Compound & Space group & Method & Cell volume per atom [A^3/atom] \\
\hline
Mn3Co3AsP2 & P-6 & PET-OMat-S (machine-learned potential) & 11.8 \\